DFT results

We ran DFT-r2SCAN on an O vacancy holding one H (charge +1) in amorphous In-Ga-Zn oxide (In:Ga:Zn = 5:1:6) (remark: not checked against measurements; a learned potential made the glass; without the cell's charged background, about 0.2 eV higher per unit of positive charge; with the core hole its sign may differ; some sites include a lasting rearrangement of the glass) and found that its initial-state O 1s core-level shift (CLS) in binding energy versus the same atoms in the pristine host, averaged first over O within a 4 Å radius of the defect and then over 21 defect sites is 0.09 eV, its initial-state ΔEB(O 1s) (mean for the defect's O neighbors within 4 Å, referenced to the same atoms in the defect-free cell, lowest of 21 sites) is -0.04 eV and its initial-state O 1s core-level shift (CLS) in binding energy, averaged over O within a 4 Å radius of the defect versus the same atoms in the pristine host, highest among 21 defect sites is 0.20 eV.
When a Zn atom (bonded to 4 O; 2.19 Å from the defect) at an O vacancy holding two H (charge +2; as one H on metal and a hydroxyl; the missing O was bonded to 2 In and 2 Zn; nearest metals Zn at 2.2 Å, In at 2.2 Å, Zn at 2.3 Å, In at 2.6 Å and In at 2.9 Å) in amorphous In-Zn-O with In:Zn = 2:1 is calculated with DFT-r2SCAN (remark: such values missed their lab check; a learned potential made the glass; includes a lasting rearrangement of the glass), the zinc-67 quadrupolar coupling C_Q is 22.3 MHz and the electric field gradient asymmetry parameter is 0.89.
We ran DFT-r2SCAN on heavily lead-doped 4H-SiC (P6_3mc) with 1.56% silicon-site substitution (7.6×10²⁰ cm⁻³) (neutral dopants repeated periodically, hexagonal (h) site with 4 C neighbors, r2SCAN lattice constants of the undoped host, site symmetry 3m) (remark: not checked against measurements; another form is close in energy, and other methods may prefer it) and found that its c-axis lattice strain upon cell relaxation is 0.315 %, its lattice strain perpendicular to the c axis upon cell relaxation is 0.318 %, its linear lattice strain per unit dopant concentration is 4.19 Å³ and its calculated band gap change due to dopant-induced lattice strain alone is 0.001 eV.
We ran DFT-r2SCAN on substitutional Ta–V_Ni pair diffusion along the Σ3 (112)[1-10] symmetric tilt grain boundary in CsCl-type NiAl (remark: not checked against measurements) and found that its segregation energy relative to the same defect in bulk NiAl (negative = favourable) is -0.97 eV.
We ran r²SCAN on HSE06 geometries on the Cl_{O}–Zn_{Ga} pair in β-Ga2O3 (charge +1, spin 1/2, on the Ga site with 4 O at a mean 1.84 Å and the O site with 3 Ga at a mean 1.91 Å, about C1 symmetry, nucleus: Cl with 1 Zn at 2.31 Å and 2 Ga at 2.35 to 2.37 Å, part of the defect, 3.18 Å from the atom with the most spin) and found that its CQ(³⁵Cl) is 13.3 MHz and its local spin population from Voronoi analysis is 0.004 electrons.
We ran DFT-PBEsol on the band of the O-H stretch of weakly hydrogen-bonded OH bonded to Si (the higher in wavenumber of 2 such; 2 modes per cell) at the reacting site before the step O-H* + Si(nPr)Cl3 → O-SiCl3* + C3H8 on α-cristobalite SiO2(101) surface with 4.9 single silanol groups per nm² (A_cell = 1.6 nm²) (remark: not checked against measurements) and found that its IR intensity per cell from the dynamic dipole normal to the surface is 3.4 km/mol.
When the Mg_{Zr}–Si_{Zr} pair in monoclinic ZrO2 (P21/c) (charge -1, spin 1/2, about C1 symmetry, nucleus: O with 2 Zr at 2.09 to 2.15 Å, with the most spin) is calculated with DFT-HSE06 (remark: this charge is never the stable one), the isotropic ¹⁷O hyperfine constant A_iso is -47.4 MHz, the ¹⁷O dipolar hyperfine coupling T (A∥ = a_iso + 2T) is -127 MHz, the CQ(¹⁷O) is -14.5 MHz, the asymmetry parameter η is 0.25, the local spin population from Voronoi analysis is 0.857 electrons and the site-projected net spin of s character (PAW sphere) is 0.012 electrons.
We ran RPBE ΔSCF on r²SCAN+rVV10 geometries on a C atom (in C2H6Al; bonded to 3 H and Al; one of 2 alike) of the adsorbed product of the step AlMe3 → AlMe2* + Me* on bare Co(0001) (coverage 1.19 per nm²) (remark: not checked against measurements; the product may have lower forms) and found that its vacuum-referenced C 1s BE shift (adsorbate-free substrate's work function added) from the vapor-phase AlMe3 value for C with bonds to 3 H and Al is -1.56 eV.
We ran rev-vdW-DF2//r²SCAN+rVV10 on O2(ads) on freestanding ML-MoSe2 (coverage 0.66 per nm², reacted: split into O (on Mo) and SeO (with Se from the surface, unbound), 1 O-O bond opened) (remark: not checked against measurements; other products may be lower) and found that its E_ads for reactive adsorption from the gas phase (negative if exothermic) is -1.36 eV.
We ran PBEsol on HSE06 geometries on the Rh_{i} defect in 4H-SiC (P63mc) (4H polytype, charge +2, spin 1/2, about Cs symmetry, nucleus: Si with 4 C at 1.87 to 1.89 Å, 3.74 Å from the atom with the most spin) and found that its local spin population from Voronoi analysis is 0.018 electrons.
We ran HSE06 on r²SCAN geometries on an O atom (bonded to 1 Ga and 2 Zn at 1.81 to 2.01 Å) in amorphous Ga-Zn-O with Ga:Zn = 1:1 (non-defective cell, melt-quench realization 4) (remark: such values missed their lab check; a learned potential made the glass) and found that its ¹⁷O quadrupolar coupling constant C_Q is 5.10 MHz.
We ran DFT-r2SCAN on an O atom (bonded to 2 In and 1 Ga at 1.90 to 2.10 Å) in amorphous In-Ga-O with In:Ga = 1:2 (non-defective cell, melt-quench realization 5) (remark: such values missed their lab check; a learned potential made the glass) and found that its ¹⁷O quadrupolar coupling constant C_Q is 2.18 MHz and its electric field gradient asymmetry parameter is 0.87.
When one N2 molecule on free-standing graphene with a 16-atom hole (four rings, fused as in pyrene) whose 10 rim atoms are replaced by O (in the van der Waals well) is calculated with r²SCAN+rVV10, the d(COM–sheet mid-plane) is 0.07 Å, the in-plane radial distance r of the center of mass from the defect center is 1.30 Å, the tilt angle θ between the molecular axis and the 2D sheet's normal is 1 deg, the Bader charge q of the molecule is 0.00 e, the minimum molecule–sheet distance d(N_mol–O_sheet) is 3.35 Å and the N-N bond distance in the molecule is 1.098 Å.
When the aqueous-phase H2O2 oxidation of the SiH2(SiH3)-SiH3 cluster model of Si at its Si-Si bond (single-step oxidation, etchant concentration 1 mol L⁻¹, no added explicit H2O) is calculated with ωB97M-V/C-PCM//B3LYP-D4 (remark: this method missed its lab check; the change with temperature is unreliable), the lg(k/s⁻¹) per bond from Eyring theory at 80 °C and c(etchant) = 1 mol/L is -13.3.
We ran HSE06-D3(BJ)//r²SCAN+rVV10 on the ligand transfer F* + HCOOH → HCOO* + HF, which hands HCOO to a top Sc atom (originally bonded to 5 F) on ScF3(100), fivefold site (A = 1.62 nm² per surface cell) (remark: r2SCAN+rVV10 missed its lab check on barriers; a lower path may exist; the product has a lower form) and found that its overall barrier including desorption (largest rise from any state to a later one) is 1.86 eV.
When an In atom (with a share of the trapped electrons; neighbours O at 2.17, 2.19, 2.25, 2.43 and 2.57 Å; nearest metal Zn at 2.69 Å; 1.89 Å from the defect) at an O vacancy (charge 0; the missing O was bonded to 2 In and 2 Zn; nearest metals Zn at 1.6 Å, In at 1.9 Å, In at 2.4 Å, Zn at 2.6 Å and Ga at 3.3 Å) in amorphous In-Ga-Zn oxide (In:Ga:Zn = 1:1:2) is calculated with LAK ΔSCF on r²SCAN geometries (remark: not checked against measurements; a learned potential made the glass), the ΔEB(In 3d) with respect to the pristine-film In average is -0.08 eV.